First-principles data

Task: estimate the r2SCAN+rVV10 result for the band of the Ge-Si stretch of Si bonded to three Cl and Ge (mixed with the skeletal bend at Si bonded to three Cl and Ge; symmetric Si-Cl stretch of Cl bonded to Si; one mode per cell) at the reacting site after the step SiCl2(g) + Cl* → SiCl3* (at a surface Ge atom next to Si) on Cl-terminated Si(001)-(2×1) (2.4 nm² per periodic cell) (remark: not checked against measurements; this method's intensities are noisy on Si and Ge, and weak ones by twofold or more; the product may have lower forms).
Answer: infrared intensity per cell for polarization perpendicular to the surface 0.5 km/mol

Task: estimate the GGA-PBEsol result for the band of the umbrella of CH3 bonded to N (4 modes per cell) at the reacting site before the step O-Hf(C5H5)(NMe2)2* → O-HfH(C5H5)(NMe2)* + MeN=CH2 (earlier: HfCp(NMe2)3 binds at O-H and loses NMe2 as HNMe2) on (101) surface of α-cristobalite SiO2 with 4.9 Q³ silanols/nm² (1.6 nm² per periodic cell) (remark: not checked against measurements; rough, from few k-points).
Answer: IR band intensity per simulation cell (sum over both field directions parallel to the surface) 12 km/mol

Q: What does r2SCAN+rVV10 give for the band of the O-H stretch of OH bonded to two Al (the higher in wavenumber of 2 such; 2 modes per cell) at the reacting site before the step O-H* + O-HfCl3* → (O)2HfCl2* + HCl (earlier: HfCl4 binds at O-H and loses Cl as HCl) on hydroxyl-terminated α-Al2O3(0001) (15.3 μ-OH/nm²) (1.4 nm² per periodic cell) (remark: not checked against measurements)?
A: The infrared intensity per cell for polarization perpendicular to the surface is 30 km/mol.

Task: estimate the r2SCAN+rVV10 result for the band of the rock of CH3 bonded to Si (the highest in wavenumber of 4 such; 2 modes per cell) at the reacting site after the step N-H* + SiMe3(NMe2) → N-SiMe2(NMe2)* + CH4 on (0001) face of beta-Si3N4 carrying 6.0 NH2 sites and 6.0 NH sites per nm² (1.5 nm² per periodic cell) (remark: not checked against measurements; the product may have lower forms).
Answer: infrared intensity per cell for polarization perpendicular to the surface 4.9 km/mol

Q: What does rev-vdW-DF2 give for the band of the bend of OH bonded to two Hf (the 3rd highest in wavenumber of 5 such; one mode per cell) at the reacting site after the step O-H* + HfI4 → O-HfI3* + HI on hydroxylated m-HfO2(-111) surface (OH coverage: 2.3 nm⁻² terminal, 2.3 nm⁻² bridging) (1.3 nm² per periodic cell) (remark: not checked against measurements; the product may have lower forms)?
A: The infrared intensity per cell for polarization perpendicular to the surface is 2.9 km/mol.